Computed values

## Ba2CeThN4 [P2/m, #10]
r²SCAN results
distance to the convex hull: 36 meV/atom
cohesive energy: 5.46 eV per atom
crystal density: 7.55 g/cm³
spin-orbit-corrected formation energy per atom: -1.319 eV per atom

## CsTl2VBr8 [P2/m, #10]
r2SCAN+rVV10 results
net magnetization: 0.00 Bohr magnetons per atom

## Mg2AgZn [Pmmm]
r²SCAN results
atomic volume: 17.7 Å^3/atom

## CsIn3Br8 [P-3m1, #164]
r2SCAN+rVV10 results
effective mass of electrons: 0.43 m_e

## C8H6O6Pb [P-1]
r2SCAN+rVV10 results
effective mass of holes in a direction inclined at 8° to [110]: 4.9 m_e
effective mass of holes at 6° to the c-axis: 12 m_e

## CrZrSbO6 [P42nm]
r2SCAN+U results
nearest-neighbour Sb–O distance: 1.99 angstrom
nearest-neighbour Cr–O distance: 2.00 angstrom
nearest-neighbour Zr–O distance: 2.07 angstrom

## LaGaSnGe [Pmmm, #47]
r²SCAN results
(ρλ)_max (worst transport axis): 15.2 ×10⁻¹⁶ Ω m²

## CuAl(SO4)2 [C2/m, #12]
r²SCAN results
computed minimum direct band gap: 3.40 eV

## C25H27N3O4 [P1, #1]
r2SCAN+rVV10 results
mh* (3° from a): 2.9 m_e
hole mass mh at 2° off the b-axis: 6.8 m_e

## LaTiAs2 [R-3m, #166]
r²SCAN results
average Bader volume of La: 22.0 Å^3
average Bader volume of Ti: 11.4 Å^3
average Bader volume of As: 28.7 Å^3

## Zr3Fe7Co2 [R-3m, #166]
r²SCAN results
(ρλ)_max (worst transport axis): 19.2 ×10⁻¹⁶ Ω m²
current spin polarisation P: 59 %

## C12H8B2I2 [C2/m, #12]
r2SCAN+rVV10 shifted to the HSE06 gap results
n (λ = 589 nm, E at 38° to c): 1.79
refractive index at 589 nm for light polarized along b: 2.39
n (λ = 589 nm, E at 35° to a): 2.52

## ScPd4Al3 [R-3m, #166]
r²SCAN results
interband part of Im ε(ω) at a photon energy of 0.5 eV: 51
interband part of Im ε(ω) at a photon energy of 0.75 eV: 22
interband part of Im ε(ω) at a photon energy of 1 eV: 16
interband part of Im ε(ω) at a photon energy of 1.25 eV: 13
interband part of Im ε(ω) at a photon energy of 1.5 eV: 12
interband part of Im ε(ω) at a photon energy of 2 eV: 13

## LaAu4Al8Ge [I4/mmm, #139]
r²SCAN results
(ρλ)_max (worst transport axis): 36.5 ×10⁻¹⁶ Ω m²

## Ba2Pd4SnAs3 [P-4m2, #115]
r²SCAN results
Ba 5p electron count per atom (filled states): 6.0
band center ε_5p − EF of occupied Ba states: -13.27 eV
Pd 4d electron count per atom (filled states): 9.3
band center ε_4d − EF of occupied Pd states: -3.12 eV
Sn 5s electron count per atom (filled states): 1.6
band center ε_5s − EF of occupied Sn states: -7.24 eV

## Rb3U2O7 [Cmcm]
r2SCAN+U results
distance to the convex hull: 27 meV/atom
crystal density: 6.54 g/cm³